| Formula | Case | Method | Remark | Result |
|---|---|---|---|---|
| the reaction CHCHCCH2O* → CHCHCCHO* + H* on Ru(10-15) | - | RPBE//rev-vdW-DF2 | not checked against measurements | reaction energy (each species adsorbed separately) -0.41 eV |
| bare TiC(100) | reaction H2 → H* + H*, 1.21 nm² cell | optB88-vdW//r²SCAN+rVV10 | not checked against measurements | reaction energy (from the separated reactants to the adsorbed products, with the surface annealed) -0.74 eV |